Computed values

LiHoGe (P-62m), holes by r2SCAN + spin-orbit coupling (remark: The undoped crystal's own electrons and holes change the coefficient by 10 μV/K or more up to 10²⁰ per cm³ at 300 K, up to 10²⁰ at 600 K and up to 10²¹ at 900 K, and the second set's often at heavier doping and lower temperature too. Those values, of which some even have their sign reversed, hang on the overlap, and on giving electrons and holes the same relaxation time. r2SCAN can close a real gap. In the DFT code and without spin-orbit coupling, HSE06 gives these bands no gap) -> Seebeck coefficient at 600 K (doping 1e+18 per cm³) -32 μV/K, Seebeck coefficient at 600 K (doping 1e+19 per cm³) -29 μV/K, Seebeck coefficient at 600 K (doping 1e+20 per cm³) 9 μV/K, Seebeck coefficient at 600 K (doping 1e+21 per cm³) 63 μV/K
Ba2Al2O5 (Imma), holes by HSE06 + spin-orbit coupling -> Seebeck coefficient at 600 K (doping 1e+18 per cm³) 779 μV/K, Seebeck coefficient at 600 K (doping 1e+19 per cm³) 581 μV/K, Seebeck coefficient at 600 K (doping 1e+20 per cm³) 384 μV/K, Seebeck coefficient at 600 K (doping 1e+21 per cm³) 192 μV/K
TbAsO4 (I41/amd), electrons by HSE06 -> Seebeck coefficient at 600 K (doping 1e+18 per cm³) -480 μV/K, Seebeck coefficient at 600 K (doping 1e+19 per cm³) -285 μV/K, Seebeck coefficient at 600 K (doping 1e+20 per cm³) -115 μV/K
Ba2BiScO6 (Fm-3m), holes by r2SCAN + spin-orbit coupling -> Seebeck coefficient at 600 K (doping 1e+18 per cm³) 808 μV/K, Seebeck coefficient at 600 K (doping 1e+19 per cm³) 610 μV/K, Seebeck coefficient at 600 K (doping 1e+20 per cm³) 411 μV/K, Seebeck coefficient at 600 K (doping 1e+21 per cm³) 214 μV/K
Y3ScO6 (R-3), holes by r2SCAN + spin-orbit coupling (remark: The holes are so heavy that they may hop rather than move in bands, which the calculation assumes) -> Seebeck coefficient at 600 K (doping 1e+18 per cm³) 846 μV/K, Seebeck coefficient at 600 K (doping 1e+19 per cm³) 647 μV/K, Seebeck coefficient at 600 K (doping 1e+20 per cm³) 449 μV/K, Seebeck coefficient at 600 K (doping 1e+21 per cm³) 252 μV/K
orthorhombic antiperovskite Sr3SiO, CB electrons by HSE06 + spin-orbit coupling -> Seebeck coefficient at 600 K (doping 1e+18 per cm³) -476 μV/K, Seebeck coefficient at 600 K (doping 1e+19 per cm³) -287 μV/K, Seebeck coefficient at 600 K (doping 1e+20 per cm³) -129 μV/K
BaLa2PdO5 (P4/mbm), electrons by r2SCAN + spin-orbit coupling (remark: The electrons are so heavy that they may hop rather than move in bands, which the calculation assumes) -> Seebeck coefficient at 600 K (doping 1e+18 per cm³) -838 μV/K, Seebeck coefficient at 600 K (doping 1e+19 per cm³) -639 μV/K, Seebeck coefficient at 600 K (doping 1e+20 per cm³) -440 μV/K, Seebeck coefficient at 600 K (doping 1e+21 per cm³) -238 μV/K
Ba3In(BO3)3 (R-3), holes by r2SCAN + spin-orbit coupling (remark: The holes are so heavy that they may hop rather than move in bands, which the calculation assumes) -> Seebeck coefficient at 600 K (doping 1e+18 per cm³) 828 μV/K, Seebeck coefficient at 600 K (doping 1e+19 per cm³) 630 μV/K, Seebeck coefficient at 600 K (doping 1e+20 per cm³) 431 μV/K, Seebeck coefficient at 600 K (doping 1e+21 per cm³) 230 μV/K
MgHgCd2S4 (I-42m), holes by r2SCAN + spin-orbit coupling -> Seebeck coefficient at 600 K (doping 1e+18 per cm³) 712 μV/K, Seebeck coefficient at 600 K (doping 1e+19 per cm³) 514 μV/K, Seebeck coefficient at 600 K (doping 1e+20 per cm³) 319 μV/K, Seebeck coefficient at 600 K (doping 1e+21 per cm³) 140 μV/K
alpha-cadmium diphosphide, holes by HSE06 + spin-orbit coupling -> Seebeck coefficient at 600 K (doping 1e+18 per cm³) 658 μV/K, Seebeck coefficient at 600 K (doping 1e+19 per cm³) 461 μV/K, Seebeck coefficient at 600 K (doping 1e+20 per cm³) 276 μV/K, Seebeck coefficient at 600 K (doping 1e+21 per cm³) 142 μV/K
LaYO2(O2) (Cm), CB electrons by HSE06 + spin-orbit coupling -> Seebeck coefficient at 600 K (doping 1e+18 per cm³) -737 μV/K, Seebeck coefficient at 600 K (doping 1e+19 per cm³) -539 μV/K, Seebeck coefficient at 600 K (doping 1e+20 per cm³) -346 μV/K, Seebeck coefficient at 600 K (doping 1e+21 per cm³) -174 μV/K
Y2CF2 (P-3m1), CB electrons by HSE06 + spin-orbit coupling -> Seebeck coefficient at 600 K (doping 1e+18 per cm³) -626 μV/K, Seebeck coefficient at 600 K (doping 1e+19 per cm³) -429 μV/K, Seebeck coefficient at 600 K (doping 1e+20 per cm³) -236 μV/K, Seebeck coefficient at 600 K (doping 1e+21 per cm³) -84 μV/K
BaAl4Sb2O12 (I4/m), electrons by HSE06 + spin-orbit coupling -> Seebeck coefficient at 600 K (doping 1e+18 per cm³) -479 μV/K, Seebeck coefficient at 600 K (doping 1e+19 per cm³) -284 μV/K, Seebeck coefficient at 600 K (doping 1e+20 per cm³) -114 μV/K
Ag2AlF5 (Immm), CB electrons by r2SCAN + spin-orbit coupling -> Seebeck coefficient at 600 K (doping 1e+18 per cm³) -514 μV/K, Seebeck coefficient at 600 K (doping 1e+19 per cm³) -318 μV/K, Seebeck coefficient at 600 K (doping 1e+20 per cm³) -139 μV/K
Sc2MoO6 (P42/mnm), holes by r2SCAN + spin-orbit coupling -> Seebeck coefficient at 600 K (doping 1e+18 per cm³) 679 μV/K, Seebeck coefficient at 600 K (doping 1e+19 per cm³) 481 μV/K, Seebeck coefficient at 600 K (doping 1e+20 per cm³) 285 μV/K, Seebeck coefficient at 600 K (doping 1e+21 per cm³) 110 μV/K
CdCN3H6Br3 (C2/c), holes by r2SCAN + spin-orbit coupling -> Seebeck coefficient at 600 K (doping 1e+18 per cm³) 752 μV/K, Seebeck coefficient at 600 K (doping 1e+19 per cm³) 554 μV/K, Seebeck coefficient at 600 K (doping 1e+20 per cm³) 354 μV/K, Seebeck coefficient at 600 K (doping 1e+21 per cm³) 150 μV/K